monoclinic Mg2Ge2AsP3 (001) surface (space group C2) / DFT (r2SCAN) / surface energy σ 0.87 J m⁻²
trigonal CrTbTeO6 (10-12) surface (space group P-31c) / r2SCAN+U / surface energy σ 1.33 J m⁻²